At the DFT (r2SCAN) level, Sc at the Σ19 (116)[1-10] symmetric tilt grain boundary in bcc Mo (one solute atom per 0.61 nm²) (remark: not checked against measurements) shows a surface binding energy of the solute relative to a substitutional site in bulk Mo, negative for binding, for the site inherited from the cleaved boundary of -0.87 eV.